A (110)-oriented film of indium phosphide (InP) (approximately 13 Å thick, with Sb on the outermost P sites) was studied in PBE, where its ⟨dNN⟩ equals 2.591 angstrom, its distance between the outermost atomic planes equals 11.81 angstrom and its dNN between a substituted site and the rest of the film equals 2.769 angstrom. Within PBEsol, a nanosheet of Ge₂OSe₇Sn₂ is found to have a ⟨dNN⟩ of 2.421 angstrom, a distance between the outermost atomic planes of 3.212 angstrom, an a-axis length of 7.169 angstrom, a b lattice parameter of 12.59 angstrom, an average distance from O to its 3 nearest neighbors of 2.126 angstrom and an average distance from Se to its 3 nearest neighbors of 2.628 angstrom. The (11-20) surface of Li2TaSbO6 (R-3) (7.8 Å film) was studied in PBE, where its ⟨dNN⟩ equals 1.925 angstrom, its extent of the slab's atomic coordinates along the surface normal equals 7.459 angstrom and its shortest nearest-neighbor distance equals 1.806 angstrom. A nanosheet of rhombohedral GaSbTe₃ (R3m) (1-layer-thick film) was studied in PBE+D3(BJ), where its ⟨dNN⟩ equals 2.888 angstrom, its distance between the outermost atomic planes equals 7.041 angstrom and its a-axis length equals 4.104 angstrom. the monoclinic In₂N₄ScY(0 1 0) surface (C2/m) (t_film = 6.7 Å) was studied in PBEsol, where its ⟨dNN⟩ equals 2.152 angstrom, its extent of the slab's atomic coordinates along the surface normal equals 5.274 angstrom and its shortest nearest-neighbor distance equals 2.079 angstrom. Within PBEsol, the orthorhombic BeInN(0 0 1) surface (Cmce) (t_film = 5.0 Å) is found to have a ⟨dNN⟩ of 1.768 angstrom, an extent of the slab's atomic coordinates along the surface normal of 4.243 angstrom and a shortest nearest-neighbor distance of 1.539 angstrom. the CuPt-ordered Ga₀.₅Al₀.₅As(112̄0) surface (t_film = 12.0 Å) was studied in PBEsol, where its ⟨dNN⟩ equals 2.448 angstrom, its extent of the slab's atomic coordinates along the surface normal equals 10.55 angstrom and its shortest nearest-neighbor distance equals 2.428 angstrom. Within PBEsol, the hexagonal BaGe₃(101̄1) surface (P6₃/mmc) (t_film = 3.8 Å) is found to have a ⟨dNN⟩ of 2.717 angstrom, an extent of the slab's atomic coordinates along the surface normal of 2.616 angstrom and a shortest nearest-neighbor distance of 2.539 angstrom. the tetragonal GeLaSi(1 0 0) surface (I4̄m2) (t_film = 6.4 Å) was studied in PBE, where its ⟨dNN⟩ equals 2.689 angstrom, its extent of the slab's atomic coordinates along the surface normal equals 5.144 angstrom and its shortest nearest-neighbor distance equals 2.393 angstrom. the monoclinic NiPtSi₂Ti₂(0 1 0) surface (P2₁/m) (t_film = 5.6 Å) was studied in PBEsol, where its ⟨dNN⟩ equals 2.377 angstrom, its extent of the slab's atomic coordinates along the surface normal equals 4.011 angstrom and its shortest nearest-neighbor distance equals 2.163 angstrom. the tetragonal C₂Hf₅N₃(1 1 0) surface (I4/mmm) (t_film = 4.5 Å) was studied in PBEsol, where its ⟨dNN⟩ equals 2.199 angstrom, its extent of the slab's atomic coordinates along the surface normal equals 2.409 angstrom and its shortest nearest-neighbor distance equals 2.159 angstrom. Within PBEsol, the (010) surface of WMo2 (C2/m) (8.9 Å film) is found to have a ⟨dNN⟩ of 2.649 angstrom, an extent of the slab's atomic coordinates along the surface normal of 6.513 angstrom and a shortest nearest-neighbor distance of 2.646 angstrom.